DFT results

## Fe$_{4}$Sb$_{5}$Te$_{3}$(100) surface in P1, no. 1
r²SCAN results
surface energy: 0.53 J/m2

## Ir$_{2}$PbS$_{4}$(100) surface in Fd$\bar{3}$m, no. 227
r²SCAN results
remark: may be polar
surface energy: 0.71 J/m2

## Nb$_{10}$O$_{23}$(20$\bar{1}$) surface in C2/m, no. 12
r²SCAN results
surface energy: 0.92 J/m2

## W2Tc3 in P42/mnm, (210) surface
r²SCAN results
surface energy: 3.22 J/m2

## NiV$_{6}$Ge(312) surface in Pm$\bar{3}$, no. 200
GGA-PBEsol results
surface energy: 2.74 J/m2

## Pt$_{3}$IrSi$_{2}$(111) surface in P$\bar{4}$m2, no. 115
GGA-PBEsol results
surface energy: 2.21 J/m2

## HfPb$_{2}$O$_{6}$(100) surface in P4$_{2}$/mnm, no. 136
r²SCAN results
surface energy: 1.13 J/m2

## BeHg$_{3}$Se$_{4}$(110) surface in I$\bar{4}$2m, no. 121
r2SCAN+rVV10 results
surface energy: 0.38 J/m2